{"compound": "AuAgCd2", "space_group": "Fm-3m", "method": "GGA-PBEsol", "bulk modulus [GPa]": 108}
{"compound": "RbLiO", "space_group": "P4/nmm", "method": "GGA-PBEsol", "remark": "doubtful", "mean electronic relative permittivity": 4.127, "mean linear thermal expansion coefficient at 300 K [10⁻⁶/K]": 30.01, "mean Grüneisen parameter at 300 K": 0.151, "long-wavelength refractive index (mean over directions)": 2.031}
{"compound": "rhombohedral N2 Si1 Zn1", "space_group": "R3̄m", "system": "under uniaxial strain of +1.5% in the [11̄00] direction", "method": "SevenNet-l3i5 (machine-learned potential)", "energy relative to the unstrained cell [meV/atom]": 1.378, "uniaxial stress, positive in tension [GPa]": 4.568}
{"compound": "lonsdaleite-type Sn", "method": "GGA-PBE", "remark": "doubtful", "density of states within about 0.2 eV of the Fermi level [states/eV per atom]": 0.053}